Relaxed structures from a DFT study of Sc on Ag's site at the coherent twin boundary on (111) in Ag (Fm-3m)

They can include metastable forms, forms that only their symmetry keeps from distorting, and reference structures, such as a clean host or a free molecule. Many lattices were held, and may come from another functional. Learned potentials proposed many of the starting structures, and made any amorphous part.

A periodic cell with the fault and a point defect at one site (167 Ag and 1 Sc atoms), relaxed in r2SCAN:
168
Lattice="8.7106 -5.0291 0 0 10.0582 0 0 0 33.2291" pbc="T T T"
Ag 5.796 -3.347 2.335
Ag 1.452 -0.839 2.341
Ag 4.352 -0.836 2.349
Ag 7.259 -0.843 2.349
Ag 0 1.677 2.341
Ag 2.914 1.682 2.335
Ag 5.811 1.679 2.349
Ag 1.452 4.187 2.349
Ag 4.359 4.193 2.349
Ag 7.258 4.191 2.341
Ag 0 6.693 2.335
Ag 2.9 6.708 2.349
Ag 7.249 -4.185 4.705
Ag 2.89 -1.668 4.731
Ag 5.795 -1.673 4.717
Ag 1.462 0.844 4.705
Ag 4.364 0.847 4.717
Ag 7.262 0.826 4.717
Ag 0 3.337 4.731
Ag 2.915 3.356 4.717
Ag 5.821 3.361 4.731
Ag 1.449 5.855 4.717
Ag 4.346 5.876 4.717
Ag 0 8.37 4.705
Ag 4.348 -2.511 7.103
Ag 7.242 -2.506 7.103
Sc 0 0 7.103
Ag 2.919 0.01 7.103
Ag 5.807 0 7.103
Ag 1.468 2.523 7.103
Ag 4.362 2.519 7.103
Ag 7.259 2.496 7.103
Ag 0 5.021 7.103
Ag 2.904 5.029 7.103
Ag 5.791 5.039 7.103
Ag 1.451 7.525 7.103
Ag 7.249 -4.185 9.5
Ag 2.89 -1.668 9.474
Ag 5.795 -1.673 9.488
Ag 1.462 0.844 9.5
Ag 4.364 0.847 9.488
Ag 7.262 0.826 9.488
Ag 0 3.337 9.474
Ag 2.915 3.356 9.488
Ag 5.821 3.361 9.474
Ag 1.449 5.855 9.488
Ag 4.346 5.876 9.488
Ag 0 8.37 9.5
Ag 5.796 -3.347 11.87
Ag 1.452 -0.839 11.864
Ag 4.352 -0.836 11.856
Ag 7.259 -0.843 11.856
Ag 0 1.677 11.864
Ag 2.914 1.682 11.87
Ag 5.811 1.679 11.856
Ag 1.452 4.187 11.856
Ag 4.359 4.193 11.856
Ag 7.258 4.191 11.864
Ag 0 6.693 11.87
Ag 2.9 6.708 11.856
Ag 4.351 -2.512 14.237
Ag 7.258 -2.514 14.229
Ag 0 0 14.232
Ag 2.904 0.001 14.229
Ag 5.807 0 14.23
Ag 1.453 2.515 14.229
Ag 4.36 2.517 14.237
Ag 7.259 2.514 14.229
Ag 0 5.024 14.237
Ag 2.904 5.029 14.23
Ag 5.806 5.03 14.229
Ag 1.451 7.543 14.229
Ag 7.259 -4.191 16.601
Ag 2.902 -1.675 16.602
Ag 5.808 -1.677 16.601
Ag 1.452 0.838 16.601
Ag 4.354 0.837 16.601
Ag 7.259 0.84 16.601
Ag 0 3.35 16.602
Ag 2.902 3.352 16.601
Ag 5.809 3.354 16.602
Ag 1.452 5.869 16.601
Ag 4.356 5.866 16.601
Ag 0 8.382 16.601
Ag 5.808 -3.353 18.973
Ag 1.451 -0.838 18.974
Ag 4.355 -0.839 18.972
Ag 7.26 -0.838 18.972
Ag 0 1.675 18.974
Ag 2.903 1.676 18.973
Ag 5.806 1.677 18.972
Ag 1.451 4.191 18.972
Ag 4.356 4.19 18.972
Ag 7.26 4.192 18.974
Ag 0 6.706 18.973
Ag 2.904 6.706 18.972
Ag 4.356 -2.515 21.344
Ag 7.259 -2.514 21.342
Ag 0 0 21.346
Ag 2.904 -0.001 21.342
Ag 5.807 0 21.341
Ag 1.452 2.515 21.342
Ag 4.355 2.514 21.344
Ag 7.258 2.514 21.342
Ag 0 5.03 21.344
Ag 2.904 5.029 21.341
Ag 5.807 5.029 21.342
Ag 1.452 7.543 21.342
Ag 7.258 -4.19 23.717
Ag 2.903 -1.676 23.717
Ag 5.808 -1.676 23.717
Ag 1.453 0.839 23.717
Ag 4.356 0.837 23.717
Ag 7.258 0.838 23.717
Ag 0 3.352 23.717
Ag 2.903 3.354 23.717
Ag 5.808 3.353 23.717
Ag 1.453 5.868 23.717
Ag 4.355 5.866 23.717
Ag 0 8.381 23.717
Ag 4.356 -2.515 26.09
Ag 7.259 -2.514 26.092
Ag 0 0 26.088
Ag 2.904 -0.001 26.092
Ag 5.807 0 26.093
Ag 1.452 2.515 26.092
Ag 4.355 2.514 26.09
Ag 7.258 2.514 26.092
Ag 0 5.03 26.09
Ag 2.904 5.029 26.093
Ag 5.807 5.029 26.092
Ag 1.452 7.543 26.092
Ag 5.808 -3.353 28.461
Ag 1.451 -0.838 28.46
Ag 4.355 -0.839 28.462
Ag 7.26 -0.838 28.462
Ag 0 1.675 28.46
Ag 2.903 1.676 28.461
Ag 5.806 1.677 28.462
Ag 1.451 4.191 28.462
Ag 4.356 4.19 28.462
Ag 7.26 4.192 28.46
Ag 0 6.706 28.461
Ag 2.904 6.706 28.462
Ag 7.259 -4.191 30.834
Ag 2.902 -1.675 30.832
Ag 5.808 -1.677 30.833
Ag 1.452 0.838 30.834
Ag 4.354 0.837 30.833
Ag 7.259 0.84 30.833
Ag 0 3.35 30.832
Ag 2.902 3.352 30.833
Ag 5.809 3.354 30.832
Ag 1.452 5.869 30.833
Ag 4.356 5.866 30.833
Ag 0 8.382 30.834
Ag 4.351 -2.512 33.197
Ag 7.258 -2.514 33.206
Ag 0 0 33.202
Ag 2.904 0.001 33.206
Ag 5.807 0 33.204
Ag 1.453 2.515 33.206
Ag 4.36 2.517 33.197
Ag 7.259 2.514 33.206
Ag 0 5.024 33.197
Ag 2.904 5.029 33.204
Ag 5.806 5.03 33.206
Ag 1.451 7.543 33.206

A periodic cell with the fault and a point defect at one site (167 Ag and 1 Sc atoms), relaxed in r2SCAN:
168
Lattice="8.7106 -5.0291 0 0 10.0582 0 0 0 33.2291" pbc="T T T"
Ag 5.799 -3.346 2.343
Ag 8.699 -3.346 2.33
Ag 7.249 -0.835 2.343
Ag 2.915 1.683 2.33
Ag 5.815 1.683 2.343
Ag 4.365 4.195 2.343
Ag 0.002 6.695 2.343
Ag 2.902 6.695 2.343
Ag 1.452 9.206 2.33
Ag 4.345 -0.832 2.351
Ag 1.452 4.179 2.351
Ag 7.269 4.197 2.351
Ag 5.807 -1.676 4.727
Ag 8.702 -1.663 4.726
Sc 1.452 0.838 4.732
Ag 4.371 0.839 4.726
Ag 7.259 0.838 4.725
Ag 8.703 3.339 4.726
Ag 2.912 3.366 4.726
Ag 5.807 3.353 4.727
Ag 1.452 5.868 4.727
Ag 4.355 5.867 4.725
Ag 7.243 5.868 4.726
Ag 2.911 8.368 4.726
Ag 4.363 -2.519 7.113
Ag 7.27 -2.521 7.11
Ag 2.918 -0.008 7.127
Ag 5.815 -0.005 7.113
Ag 1.452 2.531 7.127
Ag 4.344 2.508 7.11
Ag 7.251 2.51 7.113
Ag 0 5.038 7.113
Ag 2.903 5.038 7.113
Ag 5.799 5.024 7.113
Ag 8.696 5.021 7.127
Ag 1.452 7.556 7.11
Ag 5.806 -1.676 9.485
Ag 8.706 -1.671 9.502
Ag 1.452 0.838 9.49
Ag 4.362 0.839 9.502
Ag 7.259 0.838 9.488
Ag 8.708 3.346 9.502
Ag 2.908 3.358 9.502
Ag 5.808 3.353 9.485
Ag 1.452 5.866 9.485
Ag 4.355 5.867 9.488
Ag 7.252 5.868 9.502
Ag 2.906 8.375 9.502
Ag 5.804 -3.349 11.866
Ag 1.452 -0.837 11.863
Ag 4.355 -0.838 11.866
Ag 7.254 -0.837 11.866
Ag 0.001 1.676 11.863
Ag 2.903 1.676 11.863
Ag 5.81 1.68 11.866
Ag 1.452 4.19 11.866
Ag 4.36 4.192 11.866
Ag 7.26 4.191 11.866
Ag 0.001 6.701 11.866
Ag 2.902 6.701 11.866
Ag 4.354 -2.514 14.235
Ag 7.26 -2.515 14.233
Ag 0 0 14.234
Ag 2.903 0 14.234
Ag 5.806 0.001 14.235
Ag 1.452 2.514 14.234
Ag 4.354 2.514 14.233
Ag 7.261 2.515 14.235
Ag 0 5.027 14.235
Ag 2.904 5.027 14.235
Ag 5.808 5.03 14.235
Ag 1.452 7.545 14.233
Ag 7.26 -4.191 16.605
Ag 2.903 -1.676 16.605
Ag 5.807 -1.676 16.603
Ag 1.452 0.838 16.602
Ag 4.354 0.838 16.605
Ag 7.259 0.838 16.604
Ag 0.001 3.352 16.605
Ag 2.903 3.352 16.605
Ag 5.807 3.353 16.603
Ag 1.452 5.868 16.603
Ag 4.355 5.867 16.604
Ag 0 8.383 16.605
Ag 5.807 -3.353 18.973
Ag 1.452 -0.837 18.973
Ag 4.356 -0.839 18.973
Ag 7.259 -0.838 18.973
Ag 0.001 1.676 18.973
Ag 2.902 1.676 18.973
Ag 5.807 1.676 18.973
Ag 1.452 4.192 18.973
Ag 4.355 4.191 18.973
Ag 7.258 4.19 18.973
Ag 0 6.706 18.973
Ag 2.903 6.706 18.973
Ag 4.355 -2.515 21.341
Ag 7.26 -2.515 21.341
Ag -0.001 0 21.341
Ag 2.904 0 21.341
Ag 5.808 0 21.341
Ag 1.452 2.515 21.341
Ag 4.354 2.514 21.341
Ag 7.259 2.514 21.341
Ag -0.001 5.029 21.341
Ag 2.904 5.029 21.341
Ag 5.806 5.03 21.341
Ag 1.452 7.545 21.341
Ag 7.258 -4.192 23.714
Ag 2.904 -1.677 23.714
Ag 5.808 -1.677 23.712
Ag 1.452 0.838 23.709
Ag 4.356 0.838 23.714
Ag 7.259 0.838 23.716
Ag 0 3.353 23.714
Ag 2.903 3.353 23.714
Ag 5.806 3.352 23.712
Ag 1.452 5.868 23.712
Ag 4.355 5.867 23.716
Ag -0.001 8.382 23.714
Ag 4.357 -2.514 26.085
Ag 7.259 -2.515 26.084
Ag 0.002 0.001 26.083
Ag 2.902 0.001 26.083
Ag 5.807 -0.001 26.085
Ag 1.452 2.513 26.083
Ag 4.355 2.514 26.084
Ag 7.258 2.515 26.085
Ag 0.001 5.03 26.085
Ag 2.902 5.03 26.085
Ag 5.807 5.028 26.085
Ag 1.452 7.544 26.084
Ag 5.808 -3.353 28.454
Ag 1.452 -0.838 28.455
Ag 4.353 -0.837 28.453
Ag 7.26 -0.839 28.454
Ag 0 1.676 28.455
Ag 2.904 1.676 28.455
Ag 5.806 1.676 28.454
Ag 1.452 4.188 28.453
Ag 4.354 4.19 28.454
Ag 7.261 4.192 28.453
Ag 0 6.707 28.454
Ag 2.904 6.707 28.454
Ag 7.258 -4.19 30.828
Ag 5.801 -1.673 30.818
Ag 8.71 -1.676 30.828
Ag 1.452 0.838 30.823
Ag 4.356 0.839 30.828
Ag 7.259 0.838 30.824
Ag 2.904 3.353 30.828
Ag 5.813 3.356 30.818
Ag 1.452 5.861 30.818
Ag 4.355 5.867 30.824
Ag 0 8.381 30.828
Ag 2.903 8.381 30.828
Ag 4.351 -2.513 33.2
Ag 7.247 -2.508 33.186
Ag 0 0 33.192
Ag 2.903 0 33.192
Ag 5.804 0.003 33.2
Ag 1.452 2.514 33.192
Ag 4.367 2.521 33.186
Ag 7.263 2.516 33.2
Ag -0.001 5.025 33.2
Ag 2.904 5.025 33.2
Ag 5.811 5.032 33.2
Ag 1.452 7.53 33.186

A periodic cell with the fault and a point defect at one site (167 Ag and 1 Sc atoms), relaxed in r2SCAN:
168
Lattice="8.7106 -5.0291 0 0 10.0582 0 0 0 33.2291" pbc="T T T"
Ag 5.807 -3.353 2.354
Ag 8.698 -3.353 2.353
Ag 4.362 -0.85 2.353
Ag 7.259 -0.838 2.354
Sc 2.904 1.676 2.352
Ag 5.82 1.676 2.353
Ag 1.445 4.202 2.353
Ag 4.362 4.202 2.353
Ag 7.259 4.191 2.354
Ag 0 6.705 2.354
Ag 2.904 6.705 2.354
Ag 1.445 9.209 2.353
Ag 2.904 -1.664 4.727
Ag 5.817 -1.68 4.733
Ag 1.441 0.832 4.745
Ag 4.366 0.832 4.745
Ag 7.267 0.831 4.733
Ag 0.01 3.347 4.727
Ag 5.797 3.347 4.727
Ag 8.701 3.349 4.733
Ag 2.904 3.365 4.745
Ag 1.454 5.877 4.733
Ag 4.353 5.877 4.733
Ag 7.251 5.861 4.733
Ag 4.356 -2.51 7.108
Ag 7.262 -2.518 7.108
Ag 2.904 0.002 7.116
Ag 5.817 -0.006 7.121
Ag 1.453 2.514 7.116
Ag 4.354 2.514 7.116
Ag 7.255 2.511 7.108
Ag 0.004 5.028 7.108
Ag 2.904 5.041 7.121
Ag 5.803 5.028 7.108
Ag 8.7 5.023 7.121
Ag 1.451 7.548 7.108
Ag 7.256 -4.19 9.488
Ag 5.807 -1.679 9.488
Ag 8.709 -1.676 9.485
Ag 1.451 0.838 9.487
Ag 4.356 0.838 9.487
Ag 7.261 0.84 9.488
Ag 2.904 3.353 9.487
Ag 5.809 3.354 9.485
Ag 1.449 5.869 9.488
Ag 4.358 5.869 9.488
Ag 0 8.379 9.488
Ag 2.904 8.38 9.485
Ag 5.807 -3.353 11.862
Ag 1.452 -0.838 11.857
Ag 4.355 -0.838 11.857
Ag 7.258 -0.838 11.855
Ag 0 1.677 11.857
Ag 2.904 1.676 11.857
Ag 5.807 1.677 11.857
Ag 1.451 4.19 11.857
Ag 4.356 4.19 11.857
Ag 7.26 4.191 11.855
Ag 0 6.705 11.862
Ag 2.904 6.704 11.855
Ag 4.354 -2.515 14.228
Ag 7.259 -2.514 14.228
Ag 0.001 0 14.228
Ag 2.904 0.001 14.23
Ag 5.806 0 14.228
Ag 1.452 2.514 14.23
Ag 4.355 2.514 14.23
Ag 7.258 2.516 14.228
Ag -0.001 5.028 14.228
Ag 2.904 5.028 14.228
Ag 5.808 5.028 14.228
Ag 1.453 7.544 14.228
Ag 7.259 -4.191 16.598
Ag 2.904 -1.677 16.6
Ag 5.807 -1.676 16.598
Ag 1.452 0.839 16.6
Ag 4.355 0.839 16.6
Ag 7.259 0.838 16.598
Ag -0.001 3.353 16.6
Ag 2.904 3.352 16.6
Ag 5.808 3.353 16.6
Ag 1.452 5.867 16.598
Ag 4.355 5.867 16.598
Ag 0 8.382 16.598
Ag 5.807 -3.353 18.969
Ag 1.452 -0.838 18.969
Ag 4.355 -0.838 18.969
Ag 7.259 -0.838 18.969
Ag 0 1.676 18.969
Ag 2.904 1.676 18.969
Ag 5.807 1.676 18.969
Ag 1.452 4.191 18.969
Ag 4.355 4.191 18.969
Ag 7.259 4.191 18.969
Ag 0 6.705 18.969
Ag 2.904 6.705 18.969
Ag 4.355 -2.514 21.339
Ag 7.259 -2.515 21.339
Ag 0 0 21.339
Ag 2.904 0.001 21.338
Ag 5.808 0 21.339
Ag 1.452 2.514 21.338
Ag 4.355 2.514 21.338
Ag 7.259 2.514 21.339
Ag 0 5.029 21.339
Ag 2.904 5.03 21.339
Ag 5.807 5.029 21.339
Ag 1.452 7.544 21.339
Ag 2.904 -1.676 23.713
Ag 5.808 -1.676 23.714
Ag 1.453 0.839 23.712
Ag 4.354 0.839 23.712
Ag 7.259 0.837 23.714
Ag 0 3.352 23.713
Ag 2.904 3.352 23.712
Ag 5.807 3.352 23.713
Ag 8.71 3.353 23.714
Ag 1.453 5.868 23.714
Ag 4.355 5.868 23.714
Ag 7.259 5.866 23.714
Ag 4.355 -2.514 26.088
Ag 7.259 -2.515 26.088
Ag 0.002 0.001 26.085
Ag 2.904 0 26.087
Ag 5.805 0.001 26.085
Ag 1.451 2.515 26.087
Ag 4.356 2.515 26.087
Ag 7.258 2.514 26.088
Ag 0.001 5.029 26.088
Ag 2.904 5.026 26.085
Ag 5.806 5.029 26.088
Ag 1.452 7.544 26.088
Ag 5.807 -3.353 28.458
Ag 1.452 -0.839 28.459
Ag 4.355 -0.839 28.459
Ag 7.253 -0.835 28.452
Ag -0.001 1.677 28.459
Ag 2.904 1.676 28.454
Ag 5.808 1.677 28.459
Ag 1.45 4.191 28.459
Ag 4.357 4.191 28.459
Ag 7.265 4.194 28.452
Ag 0 6.705 28.458
Ag 2.904 6.698 28.452
Ag 7.263 -4.188 30.833
Ag 5.803 -1.675 30.833
Ag 8.7 -1.67 30.819
Ag 1.452 0.838 30.823
Ag 4.355 0.838 30.823
Ag 7.255 0.841 30.833
Ag 2.904 3.352 30.823
Ag 5.818 3.359 30.819
Ag 1.451 5.863 30.833
Ag 4.356 5.863 30.833
Ag 0.004 8.384 30.833
Ag 2.904 8.369 30.819
Ag 7.251 -2.508 33.203
Ag 0.011 0.006 33.209
Ag 2.904 -0.012 33.189
Ag 5.797 0.006 33.209
Ag 8.701 0.003 33.203
Ag 1.441 2.521 33.189
Ag 4.366 2.521 33.189
Ag 7.267 2.522 33.203
Ag 2.904 5.017 33.209
Ag 5.817 5.032 33.203
Ag 1.454 7.533 33.203
Ag 4.353 7.533 33.203

A periodic cell with the fault and a point defect at one site (167 Ag and 1 Sc atoms), relaxed in r2SCAN:
168
Lattice="8.7106 -5.0291 0 0 10.0582 0 0 0 33.2291" pbc="T T T"
Ag 5.817 -3.358 2.354
Ag 1.462 -0.844 2.373
Ag 4.363 -0.845 2.361
Ag 7.261 -0.829 2.361
Ag 0 1.689 2.373
Ag 2.894 1.671 2.354
Ag 5.798 1.673 2.361
Ag 1.45 4.2 2.361
Ag 4.348 4.185 2.361
Ag 7.248 4.185 2.373
Ag 0 6.717 2.354
Ag 2.913 6.702 2.361
Ag 7.259 -4.191 4.739
Ag 2.914 -1.683 4.744
Ag 5.811 -1.678 4.731
Ag 1.451 0.838 4.739
Ag 4.352 0.835 4.731
Ag 7.258 0.843 4.731
Ag 5.796 3.347 4.744
Ag 0 3.365 4.744
Ag 2.899 3.351 4.731
Ag 1.452 5.872 4.731
Ag 4.359 5.865 4.731
Ag 0 8.382 4.739
Ag 4.361 -2.518 7.116
Ag 7.26 -2.513 7.108
Ag 0 0 7.113
Ag 2.904 -0.001 7.108
Ag 5.807 0 7.11
Ag 1.451 2.516 7.108
Ag 4.35 2.511 7.116
Ag 7.258 2.515 7.108
Ag 0 5.036 7.116
Ag 2.904 5.029 7.11
Ag 5.807 5.028 7.108
Ag 1.453 7.544 7.108
Ag 7.259 -4.191 9.484
Ag 2.904 -1.676 9.483
Ag 5.809 -1.677 9.486
Ag 1.452 0.838 9.484
Ag 4.354 0.836 9.486
Ag 7.258 0.84 9.486
Ag 0 3.353 9.483
Ag 2.901 3.353 9.486
Ag 5.807 3.353 9.483
Ag 1.453 5.869 9.486
Ag 4.357 5.865 9.486
Ag 0 8.382 9.484
Ag 5.807 -3.353 11.856
Ag 1.451 -0.838 11.856
Ag 4.355 -0.839 11.856
Ag 7.26 -0.838 11.856
Ag 0 1.676 11.856
Ag 2.903 1.676 11.856
Ag 5.806 1.677 11.856
Ag 1.451 4.191 11.856
Ag 4.356 4.19 11.856
Ag 7.259 4.191 11.856
Ag 0 6.706 11.856
Ag 2.904 6.706 11.856
Ag 4.355 -2.515 14.228
Ag 7.259 -2.514 14.226
Ag 0 0 14.229
Ag 2.904 0 14.226
Ag 5.807 0 14.224
Ag 1.452 2.515 14.226
Ag 4.355 2.515 14.228
Ag 7.259 2.514 14.226
Ag 0 5.029 14.228
Ag 2.904 5.029 14.224
Ag 5.807 5.029 14.226
Ag 1.452 7.544 14.226
Ag 7.258 -4.191 16.596
Ag 2.903 -1.676 16.597
Ag 5.807 -1.675 16.596
Ag 1.452 0.838 16.596
Ag 4.356 0.837 16.596
Ag 7.258 0.838 16.596
Ag 0 3.352 16.597
Ag 2.903 3.354 16.596
Ag 5.808 3.353 16.597
Ag 1.453 5.867 16.596
Ag 4.355 5.867 16.596
Ag 0 8.381 16.596
Ag 5.806 -3.352 18.966
Ag 1.451 -0.838 18.967
Ag 4.355 -0.838 18.968
Ag 7.259 -0.838 18.968
Ag 0 1.675 18.967
Ag 2.905 1.677 18.966
Ag 5.807 1.676 18.968
Ag 1.452 4.191 18.968
Ag 4.355 4.191 18.968
Ag 7.26 4.192 18.967
Ag 0 6.704 18.966
Ag 2.903 6.706 18.968
Ag 4.355 -2.514 21.338
Ag 7.258 -2.515 21.335
Ag 0 0 21.339
Ag 2.903 0.001 21.335
Ag 5.807 0 21.338
Ag 1.452 2.514 21.335
Ag 4.356 2.515 21.338
Ag 7.26 2.515 21.335
Ag 0 5.029 21.338
Ag 2.904 5.029 21.338
Ag 5.808 5.03 21.335
Ag 1.451 7.544 21.335
Ag 7.258 -4.191 23.712
Ag 2.901 -1.675 23.71
Ag 5.808 -1.677 23.712
Ag 1.452 0.838 23.712
Ag 4.355 0.838 23.712
Ag 7.259 0.839 23.712
Ag 0 3.35 23.71
Ag 2.903 3.352 23.712
Ag 5.809 3.354 23.71
Ag 1.452 5.868 23.712
Ag 4.356 5.867 23.712
Ag 0 8.381 23.712
Ag 4.35 -2.511 26.079
Ag 7.258 -2.514 26.087
Ag 0 0 26.083
Ag 2.904 0.001 26.087
Ag 5.807 0 26.086
Ag 1.453 2.515 26.087
Ag 4.361 2.518 26.079
Ag 7.259 2.514 26.087
Ag 0 5.023 26.079
Ag 2.904 5.029 26.086
Ag 5.806 5.03 26.087
Ag 1.451 7.543 26.087
Ag 5.797 -3.347 28.447
Ag 2.914 1.682 28.447
Ag 0 6.694 28.447
Ag 1.451 -0.838 28.451
Ag 4.352 -0.836 28.46
Ag 7.258 -0.842 28.46
Ag 0 1.676 28.451
Ag 5.811 1.678 28.46
Ag 1.452 4.187 28.46
Ag 4.359 4.194 28.46
Ag 7.259 4.191 28.451
Ag 2.9 6.707 28.46
Ag 7.249 -4.185 30.819
Ag 2.894 -1.671 30.836
Ag 5.798 -1.673 30.83
Ag 1.462 0.844 30.819
Ag 4.362 0.844 30.83
Ag 7.261 0.829 30.83
Ag 0 3.342 30.836
Ag 2.912 3.356 30.83
Ag 5.817 3.358 30.836
Ag 1.45 5.858 30.83
Ag 4.348 5.873 30.83
Ag 0 8.37 30.819
Ag 4.355 -2.515 33.21
Ag 7.253 -2.503 33.21
Sc 0 0 33.211
Ag 2.917 0 33.21
Ag 5.807 0 33.21
Ag 1.458 2.526 33.21
Ag 4.355 2.514 33.21
Ag 7.252 2.503 33.21
Ag 0 5.029 33.21
Ag 2.904 5.029 33.21
Ag 5.794 5.029 33.21
Ag 1.458 7.532 33.21
